DFT results

4H-silicon carbide in P6$_{3}$mc, Si$_{\mathrm{i}}$, M$_{tot}$ = 1 μ_B at q = -1, M$_{tot}$ = 0 μ_B at q = -2; r²SCAN (remark: one charge is never the lowest (negative U); such values missed their lab check); structural relaxation energy of the q = -1 state from the atomic positions of the q = -2 state: 0.45 eV; Huang–Rhys factor S for relaxation in charge state -1 from the geometry of charge state -2: 9.0; 1D effective phonon energy ħΩ, charge -1, -1/-2 CCD: 44 meV; structural relaxation energy of the q = -2 state from the atomic positions of the q = -1 state: 0.44 eV; Huang–Rhys factor S for relaxation in charge state -2 from the geometry of charge state -1: 8.4; 1D effective phonon energy ħΩ, charge -2, -1/-2 CCD: 45 meV